DFT results

Cs2Na2SeTe in P4mm, #99 by LDA -> theoretical band gap 1.73 eV
dysprosium orthovanadate (DyVO4) in I41/amd, #141 by SOGGA -> largest spin moment on one atom 4.858 μB [observed: ordered moment 9 μB (for Dy, 1.85 K)]